crystal & space group & system & lab value & theory & remark & result \\
\hline
Rb2PdP2 & Cmcm & - & - & r²SCAN+rVV10 & - & volume 28.2 Å^3/atom \\
(3 0 1) tetragonal FeNi$_{8}$ surface & I4/mmm & - & - & r²SCAN & - & ΔE_O* (r2SCAN) -0.221 eV \\
monoclinic Sr$_{2}$Sc$_{2}$O$_{5}$ & C2/m & Mg$_\text{Sc}$ defect & - & r²SCAN, against HSE06's band edges & - & donor level below the CBM 4.21 eV; energy separation between the deepest defect level and the nearest band edge 1.05 eV; acceptor ionization energy ΔE$_{A}$ from the valence band edge 1.05 eV; classical carrier capture barrier ΔE$_{b}$ 0.71 eV; acceptor-related emission peak energy 2.34 eV \\
beta-GaS & P63/mmc & - & band gap 2.5 eV & optB86b-vdW & - & computed band gap 1.58 eV \\
Mn3O4 & I41/amd & - & - & HSE & - & computed band gap 2.79 eV \\
HfGe2O6 & C2/c & - & - & r²SCAN & - & crystallographic density D$_{x}$ 5.53 g/cm³; ΔE vs. competing phases 63 meV/atom; atomization energy per atom 5.89 eV per atom \\
hexagonal barium magnesium orthosilicate (BaMgSiO$_{4}$) & P6$_{3}$ & - & - & G0W0 from r²SCAN (with r²SCAN's spin-orbit coupling added) & - & computed minimum direct band gap (G0W0+SOC) 7.14 eV; lowest direct bandgap relative to the fundamental bandgap (one-shot GW with spin-orbit interaction) 0.00 eV \\
hexagonal LaAuIn & P$\bar{6}$2m & - & - & r²SCAN+rVV10 & - & magnetization M 0.00 Bohr magnetons per atom \\
Sc6Co5 & I4/mmm & - & - & GGA-PBEsol & the magnetic order is undecided & magnetization M 0.13 Bohr magnetons per atom \\
Hf5NbC6 & C2/m & - & - & r²SCAN & - & crystallographic density D$_{x}$ 11.95 g/cm³; ΔE vs. competing phases -4 meV/atom; atomization energy per atom 8.02 eV per atom; D(E$_{F}$) 0.16 per eV per atom \\
Lu2Au2Sn & P4/mbm & (201) surface & - & the study of adsorption in HSE06 (starting from r²SCAN's structures) & - & hybrid-DFT (HSE06) adsorption energy for *H -0.47 eV; hybrid-DFT (HSE06) adsorption energy for *N -0.61 eV; hydrogen adsorption energy minus nitrogen adsorption energy with the HSE06 hybrid functional 0.14 eV \\
triclinic NiSc$_{24}$Se$_{24}$S$_{23}$ & P1 & - & - & r²SCAN & - & magnetization M 0.00 Bohr magnetons per atom \\